Calculated properties

HSE06 hybrid DFT run on Sr2CuO2Cl (space group R-3m, no. 166) finished: computed maximum gap around the Fermi energy = 4.087 eV, computed energy gap between occupied and unoccupied states = 4.087 eV
HSE06 hybrid DFT run on SrYAuSe3 (space group Cmcm), Bi substituting for Se (6-fold site), 1 in 18 finished: computed maximum gap around the Fermi energy = 1.112 eV, computed energy gap between occupied and unoccupied states = 0.000 eV
RS-DDH run on AgGeAsO5 (space group C2/c, no. 15), neutral O vacancy defect (site 2 of 3), supercell of 32 atoms finished: computed maximum gap around the Fermi energy = 3.358 eV, computed energy gap between occupied and unoccupied states = 3.358 eV
HSE06 hybrid DFT run on PtS2, Fe-for-Pt substitution in a sheet, doped with 8.33% iron (remark: doubtful: the cells may be in different spin or electronic states, so their differences needn't come from the stated change) finished: computed maximum gap around the Fermi energy = 1.916 eV, computed energy gap between occupied and unoccupied states = 1.916 eV
r2SCAN meta-GGA run on BaSr5O6 (space group C2/m, no. 12) finished: computed maximum gap around the Fermi energy = 3.421 eV, computed energy gap between occupied and unoccupied states = 3.421 eV
HSE06+D3(BJ) run on InGa5S6 (space group P3m1, no. 156), Sn-for-In substitution, 1 of 4 replaced (remark: doubtful) finished: computed maximum gap around the Fermi energy = 1.562 eV, net μ_spin per cell = 0.500 μB, maximum spin magnetic moment on a single atom = 0.026 μB
HSE06 hybrid DFT run on Pb3SSe2 (space group P-1, no. 2), P-for-Se substitution (site 1 of 2), 1 of 8 replaced finished: computed maximum gap around the Fermi energy = 0.435 eV, computed energy gap between occupied and unoccupied states = 0.000 eV
HSE06 hybrid DFT run on Mg2HgZn2Te5 (space group Imm2, no. 44) finished: computed maximum gap around the Fermi energy = 1.760 eV, computed energy gap between occupied and unoccupied states = 1.760 eV